| Compound | Functional | Remark | Result |
|---|---|---|---|
| amorphous GeAsSe (atomic ratio Ge:As:Se = 40:26:34) | r2SCAN+rVV10 | a learned potential made the glass; this method failed its lab check; its conductivities tend to be low | Allen-Feldman thermal conductivity at 300 K 0.204 W/(m K); thermal diffusivity at 300 K 0.137 mm²/s |
| amorphous Ge25In16Sb11Se48 | r2SCAN+rVV10 | a learned potential made the glass | mean Born charge (Ge) 1.90 e; mean Born charge (In) 3.22 e; mean Born charge (Sb) 1.04 e; mean Born charge (Se) -2.34 e |
| amorphous SiN0.111 (density 2.432 g/cm³) | r2SCAN+rVV10 | a learned potential made the glass | Young's modulus 127.300 GPa; mean bond length 2.262 Å; formation energy 0.083 eV/atom; pressure 0.561 GPa |
| amorphous Sn16.4Zn16Al7.6O60.1 | r2SCAN+rVV10 | a learned potential made the glass | density 5.793 g/cm³; Young's modulus 127.440 GPa; mean coordination of the cations 5.058; mean bond length 1.998 Å; formation energy -1.971 eV/atom |
| amorphous GeTeSe (atomic ratio Ge:Te:Se = 30:43:27) | r2SCAN+rVV10 | a learned potential made the glass; its conductivities tend to be high | Cahill-Pohl minimum thermal conductivity at 300 K 0.25 W/(m K); Cahill-Pohl minimum thermal conductivity at high temperature 0.25 W/(m K); longitudinal speed of sound 2.22 km/s; transverse speed of sound 1.23 km/s |
| amorphous Y23.9Hf13.4O62.7 | r2SCAN+rVV10 | a learned potential made the glass | Cahill-Pohl minimum thermal conductivity at 300 K 0.90 W/(m K); Cahill-Pohl minimum thermal conductivity at high temperature 1.0 W/(m K); longitudinal speed of sound 5.13 km/s; transverse speed of sound 2.61 km/s |
| amorphous Si:H (88 at.% Si and 12 at.% H, density 2.281 g/cm³) | r2SCAN+rVV10 | a learned potential made the glass; this method failed its lab check; its conductivities tend to be low | Allen-Feldman thermal conductivity (600 K) 0.744 W/(m K) |
| amorphous B65Si35 oxide | r2SCAN | a learned potential made the glass | static dielectric constant 3.405 |
| amorphous Ta20.6Si9.3O70.1 | r2SCAN+rVV10 | a learned potential made the glass; this method failed its lab check; its conductivities tend to be low | Allen-Feldman thermal conductivity (100 K) 0.343 W/(m K); Allen-Feldman thermal conductivity (150 K) 0.457 W/(m K); Allen-Feldman thermal conductivity (200 K) 0.538 W/(m K); Allen-Feldman thermal conductivity (250 K) 0.599 W/(m K); Allen-Feldman thermal conductivity (400 K) 0.710 W/(m K); Allen-Feldman thermal conductivity (500 K) 0.751 W/(m K) |
| amorphous Si20.2La11.2Zr7.4O39.8N21.4 | r2SCAN+rVV10 | a learned potential made the glass | Cahill-Pohl minimum thermal conductivity at 300 K 1.0 W/(m K); Cahill-Pohl minimum thermal conductivity at high temperature 1.2 W/(m K); longitudinal speed of sound 5.81 km/s; transverse speed of sound 3.09 km/s |
| amorphous Hf25.9Al14.6O31.6N28 | r2SCAN+rVV10 | a learned potential made the glass; this method failed its lab check; its conductivities tend to be low | Allen-Feldman thermal conductivity at 300 K 0.772 W/(m K); thermal diffusivity at 300 K 0.316 mm²/s |
| amorphous Zr17Ta11.2Y3.9O67.9 | r2SCAN+rVV10 | a learned potential made the glass | mean Born charge (O) -2.50 e; mean Born charge (Ta) 5.85 e; mean Born charge (Y) 4.05 e; mean Born charge (Zr) 5.20 e |